Compound	Symmetry	Case	Theory	Remark	Result	expt.
B2CNp	R-3m	neutral V_C defect, 24-atom cell	GGA-PBEsol	-	near-Fermi-level density of states (DOS, window half-width ≈ 0.4 eV) 1.258 states/eV per atom; spin polarisation near the Fermi level 70.78 %; total spin magnetic moment of the cell 18.24 μB; maximum local spin moment 2.756 μB	-
AuNb	Cmme	-	r²SCAN	-	formation energy from the elements -0.15 eV per atom	-
C6Ti3V2Zr	C2/m	-	GGA-PBEsol	-	cell volume per atom 10.0 Å^3/atom	-
Fe3Ir12Mo	P4/mmm	-	MACE-MPA-0 (machine-learned potential)	not the ground state	elastic constant C44 230.5 GPa; Poisson's ratio (Voigt–Reuss–Hill average) 0.241	-
Cs2GeAs2	Ibam	Te substituting for As, 1 in 12	HSE06	-	substitutional energy -0.06 eV	-
AlAs6In5	P3m1	neutral Al_As defect (site 4 of 6), 36-atom cell, from the pure elements	MACE-MPA-0 (machine-learned potential)	-	defect formation energy 1.53 eV	-
shandite Co3Sn2Se2	R-3m	neutral Co vacancy, 28-atom cell, from the pure elements	GGA-PBEsol	-	defect formation energy 0.24 eV	-
Ba2RuAlO6	Fm-3m	-	r²SCAN+D3(BJ)	not the ground state	net spin moment 0.30 μB/atom	-
antimony(III) selenide	P21/m	As_Se defect (site 3 of 3), 1 in 24	r²SCAN	doubtful: the cells may differ in a second way, such as a distortion that only some of them made, so their differences needn't come from the stated change	substitutional energy 0.95 eV	-
Sc3Te2Se2	P-1	Y substituting for Sc (next to 3 Se and 3 Te), 1 in 12	optB88-vdW	-	near-Fermi-level density of states (DOS, window half-width ≈ 0.4 eV) 0.384 states/eV per atom	-
α-tin(II) selenide	-	-	rev-vdW-DF2	-	hole effective mass mh* harmonically averaged over directions 0.266 m₀	hole mass = 0.15 m_e (orthorhombic, density-of-states)
GeHfIr	Pnma	(100) surface plane, 12.9 Å film	PET-OMAD-S (machine-learned potential)	-	surface energy per unit area 2.03 J m⁻²	-
HfN2Nb	Pbcm	(010) surface plane, 10.5 Å film	r²SCAN+SOC	doubtful: it includes the strain energy of another functional's geometry	surface energy per unit area 2.15 J m⁻²	-
CuNiSn4	P4/mmm	Cd_Sn defect, 1 in 16	HSE06	-	substitutional energy -0.31 eV	-
Ti3AuN	Pm-3m	-	HSE06	-	maximum local spin moment 0.286 μB	-
VMo2CrN4	P3m1	(11-20) surface, 5.5 Å film	r²SCAN+rVV10	-	near-Fermi-level density of states (DOS, window half-width ≈ 0.2 eV) 0.650 states/eV per atom	-
AlBiO3	Pnma	(100) surface plane, 8.1 Å film	HSE06	-	CBM depth below vacuum 2.60 eV	-
tetragonal PbTiO3	P4mm	Ta substituting for Pb, 1 in 8	r²SCAN	-	lattice parameter along the a axis 3.906 angstrom; lattice constant c 4.287 angstrom; volumetric strain based on volume per atom -1.269 %	-
KNaSmTaO5	P4/nmm	(100) surface, 11.3 Å film	r²SCAN	-	surface energy per unit area 0.80 J m⁻²	-
Co2Ge2Hf	Fmmm	-	HISS+SOC	-	near-Fermi-level density of states (DOS, window half-width ≈ 0.4 eV) 0.293 states/eV per atom	-
Li2Sb	P-62c	Ge_Sb defect (11-fold site), 1 in 12	r²SCAN-L	-	calculated ε(lowest unoccupied) − ε(highest occupied) 0.000 eV	-
Cd3S4Zn	P3m1	Cu_Zn defect (site 1 of 2), 1 in 6	GGA-PBEsol	doubtful: the moment doesn't fit the electron count, so bands are partly filled on this k-mesh	total spin magnetic moment of the cell 0.750 μB; maximum local spin moment 0.261 μB	-
C3Ta2TiV	R3m	-	HSE06	-	near-Fermi-level density of states (DOS, window half-width ≈ 0.4 eV) 0.427 states/eV per atom	-
Ag5AlLa6	Cmmm	-	optPBE-vdW	-	calculated band gap Eg 0.00 eV	-
SrNbO3	R-3c	-	r²SCAN	-	lattice parameter along the a axis 5.710 angstrom; lattice constant c 13.92 angstrom; crystallographic density Dx 5.793 g/cm^3; average nearest-neighbor distance 2.152 angstrom; shortest interatomic distance d_min 2.025 angstrom	-
MoS2Te2W	P2/m	-	rVV10	-	formation energy from the elements -0.43 eV per atom	-
In2Te	Cmcm	-	r²SCAN	-	cell volume per atom 30.8 Å^3/atom	-
Au3Ba2Ga4In	P-4m2	-	optPBE-vdW	-	near-Fermi-level density of states (DOS, window half-width ≈ 0.4 eV) 0.518 states/eV per atom	-
cubic niobium(IV) carbide	-	Bi_Nb defect, 1 in 16	GGA-PBEsol	-	substitutional energy 7.30 eV	-
Hf2S5Sn2Te3	Cm	neutral Sn_i defect, 36-atom cell	HSE12s	-	near-Fermi-level density of states (DOS, window half-width ≈ 0.4 eV) 0.178 states/eV per atom	-
CCo3Zn	R-3m	In_Zn defect, 1 in 7	GGA-PBEsol	-	near-Fermi-level density of states (DOS, window half-width ≈ 0.4 eV) 0.960 states/eV per atom; spin polarisation near the Fermi level -23.99 %; total spin magnetic moment of the cell 6.177 μB; maximum local spin moment 0.347 μB	-
GeRu2Ta	-	(100) surface slab, about 8 Å thick (on the ordered crystal's own axes), with Cu for the outermost Ru	HSE12	-	near-Fermi-level density of states (DOS, window half-width ≈ 0.2 eV) 0.297 states/eV per atom	-